* CdTe (cadmium telluride), -1.2% biaxial strain in the (001) plane: PET-OMAD-S (machine-learned potential) softest optical mode frequency at q = 0 (negative if unstable) 144.9 cm^-1
* HfV4S5Se5 [P3m1]: PBE+D3(BJ) enthalpy of formation -0.90 eV/atom
* Cd3HgSeSTe2 [P3m1]: r2SCAN+D3(BJ) (remark: doubtful: it includes the strain energy of another functional's geometry) enthalpy of formation -0.52 eV/atom
* Y2O2Te (yttrium oxytelluride) [I4/mmm], +1% biaxial strain in the (001) plane: PBEsol average electron effective mass 1.88 m_0
* SbScSe2Te [R3m], on the lattice of SbGaSe2Te: PBE+D3(BJ) mean nearest-neighbour distance 2.780 Å, mean distance d_avg of the 6 nearest atoms from the Sc site 2.804 Å
* Pd3Ni3GeSi2 [P-6], +1.5% biaxial strain in the (0001) plane: PBE strain component in the direction normal to (0001) -2.251 %
* VTaNbC3 [P-3m1], P-3m1 order with 33% unlike pairs: vdW-DF-cx (remark: doubtful: it includes the strain energy of another functional's geometry) energy relative to the P3m1 ordering -0.892 meV per atom
* zinc-blende SiGe: PBE computed minimum direct band gap 1.369 eV
* ZrTi2N3 [C2/m], -2.4% biaxial strain in the (010) plane: r²SCAN longest N–X distance (X = first-shell neighbor) 2.240 Å, strain component in the direction normal to (010) 1.713 %
* ScAlN2 [Pmmn]: MS2 enthalpy of formation -1.63 eV/atom
* B2 IrAl [Pm-3m]: rev-vdW-DF2 (remark: doubtful) DOS within ~0.2 eV of EF 0.269 states/eV per atom
* LiBiV4O12 [P-1]: LDA+U hole effective mass (harmonic mean over directions) 0.866 m_0
* CaCdZn2O4 [Amm2]: GW (G₀W₀@PBE) computed energy gap 1.77 eV
* HSe [P41212]: rSCAN computed minimum direct band gap 2.966 eV
* S (sulfur) [P3_121], +0.75% biaxial strain in the (0001) plane: revPBE+D3 total energy per atom referenced to zero strain 0.211 meV per atom, average in-plane stress (tensile positive) 0.159 GPa
* Pt3Al [Pm-3m], +1.5% uniaxial strain along [110]: PBEsol volume per atom 14.6 Å3/atom